## ordered SrTa₀.₅Nb₀.₅NO₂ in I4, No. 79
RPA@r²SCAN results
alloy formation enthalpy from the I4cm parent compounds SrNbNO₂ and SrTaNO₂: 1.340 meV/atom